Relaxed structures from a DFT study of these cases:
- the etch step (*Ge)(*Si)(*SiF)GeF + F2(g) → (*Ge)(*SiF)GeF2 + *SiF (F2 breaking the Ge-Si back bond) on Si0.5Ge0.5(100)-(2×1), with one F on each dimer atom
- the etch step F2(g) → F (on a further Ge and a further Si) + F (on the site's neighbour Si), with the surface's Ge-Si parted (the first reaction of F2 near the Ge-Si back bond of (*Ge)(*Si)(*SiF)GeF) on Si0.5Ge0.5(100)-(2×1), with one F on each dimer atom

They can include metastable forms, forms that only their symmetry keeps from distorting, and reference structures, such as a clean host or a free molecule. Many lattices were held, and may come from another functional. Learned potentials proposed many of the starting structures, and made any amorphous part.

A slab (10 F, 28 Ge, 16 H and 28 Si atoms), relaxed in r2SCAN+rVV10 with the first 32 atoms held:
82
Lattice="11.0667 0 0 0 11.0667 0 0 0 27.5" pbc="T T F"
H 3.598 0.842 6.015
H 9.121 0.841 6.005
H 4.704 1.916 6.021
H 10.257 1.954 6.036
H 0.807 3.582 6.037
H 6.372 3.599 6.017
H 1.93 4.685 6.029
H 7.483 4.721 6.046
H 9.133 6.326 6.044
H 3.584 6.371 6
H 4.724 7.489 6.036
H 10.237 7.505 6.044
H 0.831 9.102 6.049
H 6.342 9.119 6.042
H 1.928 10.234 6.017
H 7.467 10.225 6.018
Ge 2.767 0 6.959
Ge 8.3 0 6.959
Si 0 2.767 6.959
Ge 5.533 2.767 6.959
Ge 2.767 5.533 6.959
Si 8.3 5.533 6.959
Si 0 8.3 6.959
Si 5.533 8.3 6.959
Si 1.383 1.383 8.343
Ge 6.917 1.383 8.343
Si 4.15 4.15 8.343
Ge 9.683 4.15 8.343
Si 1.383 6.917 8.343
Si 6.917 6.917 8.343
Ge 4.15 9.683 8.343
Ge 9.683 9.683 8.343
Si 2.725 2.809 9.671
Si 0.052 5.517 9.708
Ge 5.534 5.529 9.729
Ge 2.746 8.283 9.746
Si 8.264 8.297 9.687
Si 5.548 11.052 9.72
Ge 0.001 0.041 9.769
Ge 8.329 2.74 9.79
Ge 4.117 1.395 10.998
Ge 9.668 6.903 11.008
Si 1.367 4.125 11.123
Si 6.933 4.155 11.078
Si 1.393 9.697 11.083
Si 9.712 1.398 11.226
Ge 4.15 6.918 11.214
Ge 6.915 9.666 11.157
Ge 5.532 2.778 12.414
Si 8.281 5.53 12.379
Ge 11.051 8.323 12.424
Si 2.767 11.062 12.375
Si 0.035 2.765 12.561
Ge 2.72 5.487 12.611
Si 5.539 8.305 12.61
Ge 8.34 11.058 12.635
Si 1.422 1.294 13.821
Si 6.955 6.844 13.823
Si 4.119 9.768 13.816
Ge 9.663 4.221 13.869
Ge 6.836 1.397 13.97
Ge 4.205 4.114 13.985
Ge 1.298 6.946 13.979
Si 9.763 9.643 13.96
Si 4.999 0.423 15.14
Ge 3.256 2.164 15.113
Ge 7.762 3.334 15.132
Si 6.049 5.112 15.139
Ge 8.775 7.767 15.085
Ge 2.284 8.889 15.074
Si 0.503 10.613 15.109
Si 10.523 6.028 15.181
F 0.166 0.005 16.599
F 5.713 5.557 16.632
F 5.346 11.049 16.632
F 2.742 2.538 16.742
F 10.86 5.592 16.676
F 8.118 8.174 16.663
F 2.902 8.53 16.679
F 8.232 2.965 16.776
F 0.691 8.348 17.629
F 10.341 8.364 17.651

A slab (10 F, 28 Ge, 16 H and 28 Si atoms), relaxed in r2SCAN+rVV10 with the first 32 atoms held:
82
Lattice="11.0667 0 0 0 11.0667 0 0 0 27.5" pbc="T T F"
H 3.598 0.842 6.015
H 9.121 0.841 6.005
H 4.704 1.916 6.021
H 10.257 1.954 6.036
H 0.807 3.582 6.037
H 6.372 3.599 6.017
H 1.93 4.685 6.029
H 7.483 4.721 6.046
H 9.133 6.326 6.044
H 3.584 6.371 6
H 4.724 7.489 6.036
H 10.237 7.505 6.044
H 0.831 9.102 6.049
H 6.342 9.119 6.042
H 1.928 10.234 6.017
H 7.467 10.225 6.018
Ge 2.767 0 6.959
Ge 8.3 0 6.959
Si 0 2.767 6.959
Ge 5.533 2.767 6.959
Ge 2.767 5.533 6.959
Si 8.3 5.533 6.959
Si 0 8.3 6.959
Si 5.533 8.3 6.959
Si 1.383 1.383 8.343
Ge 6.917 1.383 8.343
Si 4.15 4.15 8.343
Ge 9.683 4.15 8.343
Si 1.383 6.917 8.343
Si 6.917 6.917 8.343
Ge 4.15 9.683 8.343
Ge 9.683 9.683 8.343
Si 2.728 2.806 9.677
Si 0.055 5.513 9.713
Ge 5.545 5.523 9.725
Ge 2.737 8.287 9.742
Si 8.262 8.299 9.684
Si 5.538 11.059 9.724
Ge 0.006 0.032 9.766
Ge 8.327 2.749 9.787
Ge 4.101 1.383 11.02
Ge 9.672 6.915 11.008
Si 1.361 4.111 11.132
Si 6.937 4.157 11.097
Si 1.398 9.7 11.1
Si 9.73 1.416 11.2
Ge 4.143 6.905 11.184
Ge 6.913 9.666 11.15
Si 2.74 0.002 12.416
Ge 5.521 2.783 12.421
Si 8.314 5.534 12.39
Ge 11.039 8.328 12.442
Ge 8.329 0.039 12.595
Si 0.087 2.692 12.573
Ge 2.726 5.486 12.592
Si 5.504 8.309 12.578
Ge 9.673 4.148 13.836
Si 6.847 6.762 13.782
Si 4.123 9.769 13.828
Si 1.312 1.126 13.917
Si 9.826 9.78 13.926
Ge 6.827 1.404 13.976
Ge 4.149 4.07 13.995
Ge 1.373 7.01 13.954
Ge 8.336 8.216 14.929
Si 4.984 0.435 15.136
Ge 3.169 2.108 15.084
Ge 7.761 3.328 15.14
Si 5.992 5.053 15.157
Si 10.864 5.717 15.166
Ge 2.33 8.92 15.162
Si 0.36 10.39 15.557
F 9.671 6.75 15.74
F 0.372 5.09 16.494
F 7.74 8.66 16.483
F 5.338 -0.001 16.629
F 0.196 0.548 16.575
F 5.707 5.549 16.643
F 10.901 9.234 16.606
F 2.792 2.53 16.74
F 2.975 8.305 16.671
F 8.236 3.009 16.791

A slab (10 F, 28 Ge, 16 H and 28 Si atoms), relaxed in r2SCAN+rVV10 with the first 32 atoms held:
82
Lattice="11.0667 0 0 0 11.0667 0 0 0 25" pbc="T T F"
H 3.598 0.842 6.015
H 9.121 0.841 6.005
H 4.704 1.916 6.021
H 10.257 1.954 6.036
H 0.807 3.582 6.037
H 6.372 3.599 6.016
H 1.93 4.685 6.029
H 7.483 4.721 6.046
H 9.133 6.326 6.044
H 3.584 6.371 6
H 4.724 7.489 6.036
H 10.237 7.505 6.044
H 0.831 9.102 6.049
H 6.342 9.119 6.042
H 1.928 10.234 6.016
H 7.467 10.225 6.018
Ge 2.767 0 6.959
Ge 8.3 0 6.959
Si 0 2.767 6.959
Ge 5.533 2.767 6.959
Ge 2.767 5.533 6.959
Si 8.3 5.533 6.959
Si 0 8.3 6.959
Si 5.533 8.3 6.959
Si 1.383 1.383 8.343
Ge 6.917 1.383 8.343
Si 4.15 4.15 8.343
Ge 9.683 4.15 8.343
Si 1.383 6.917 8.343
Si 6.917 6.917 8.343
Ge 4.15 9.683 8.343
Ge 9.683 9.683 8.343
Si 2.72 2.814 9.694
Si 0.054 5.52 9.715
Ge 5.522 5.533 9.73
Ge 2.743 8.279 9.746
Si 8.293 8.284 9.669
Si 5.535 11.061 9.708
Ge 0.006 0.031 9.775
Ge 8.327 2.742 9.79
Ge 4.097 1.371 11.028
Ge 9.681 6.903 11.031
Si 6.92 4.158 11.068
Si 1.382 9.67 11.1
Ge 6.958 9.689 11.075
Si 9.725 1.404 11.22
Si 1.375 4.162 11.162
Ge 4.147 6.932 11.227
Ge 5.5 2.799 12.405
Si 8.276 5.517 12.37
Si 2.761 10.995 12.42
Si 5.641 8.316 12.507
Ge 11.044 8.329 12.479
Ge 8.313 0.009 12.593
Si 0.051 2.757 12.566
Ge 2.705 5.556 12.693
Si 1.435 1.272 13.838
Ge 9.629 4.177 13.846
Si 6.955 6.842 13.802
Si 4.303 9.774 13.753
Ge 6.822 1.422 13.931
Si 9.675 9.651 13.94
Ge 4.181 4.113 14.005
Ge 1.211 6.962 14.111
F 3.572 8.661 14.695
Ge 3.265 2.146 15.139
Ge 7.736 3.334 15.117
Si 6.034 5.122 15.121
Ge 8.742 7.751 15.112
Si 5.043 0.436 15.152
Si 10.421 5.956 15.197
Si 0.241 10.81 15.167
Ge 1.354 8.744 15.861
F 10.712 0.483 16.45
F 5.711 5.58 16.613
F 5.424 11.042 16.627
F 10.738 5.418 16.66
F 8.089 8.196 16.667
F 2.748 2.499 16.77
F 8.184 2.945 16.759
F 11.048 8.183 16.834
F 2.565 8.831 17.09
